Calculated properties

Calculations on Yb2GaSi (Amm2) with DFT (PBEsol) yield a volume of 22.4 Å³/atom.